DFT results

Within r2SCAN, from the Fermi surface, intermetallic Pt$_2$Ga$_3$ (P$\bar{3}$m1, #164) is found to have a mean plasma frequency of 5.29 eV.

AlTe5Tl2Zn (#44) was studied in r2SCAN+rVV10, from the Fermi surface, where its mean plasma frequency equals 4.26 eV.

Within r2SCAN, from the Fermi surface, cubic scandium dodecaboride is found to have a mean plasma frequency of 5.20 eV.

Ti$_5$C$_3$O$_2$ (R$\bar{3}$m, #166) was studied in r2SCAN+rVV10, from the Fermi surface, where its mean plasma frequency equals 4.64 eV.

Within r2SCAN, from the Fermi surface, intermetallic PaRuGa$_2$ (Cmcm, #63) is found to have a mean plasma frequency of 3.27 eV.

Ba$_2$NiSi (barium nickel silicide) (Pmmn, #59) was studied in r2SCAN, from the Fermi surface, where its mean plasma frequency equals 3.05 eV.

Within r2SCAN, from the Fermi surface, TaNb$_4$Te$_4$ (tantalum niobium telluride) (I4/m, #87) is found to have a mean plasma frequency of 1.30 eV.

Ir3PtB (P3m1) was studied in r2SCAN, from the Fermi surface, where its mean plasma frequency equals 6.04 eV.

Nb4C3 (R-3m) was studied in r2SCAN+rVV10, from the Fermi surface, where its mean plasma frequency equals 3.49 eV.

Ta$_2$Te (tantalum telluride) (P4/mmm, #123) was studied in r2SCAN+D4, from the Fermi surface, where its mean plasma frequency equals 3.37 eV.

LuNiIrB (lutetium nickel iridium boride) (P3$_2$12, #153) was studied in r2SCAN, from the Fermi surface, where its mean plasma frequency equals 2.01 eV.

Within r2SCAN, from the Fermi surface, YRuB$_2$ (yttrium ruthenium boride) (Pnma, #62) is found to have a mean plasma frequency of 2.07 eV.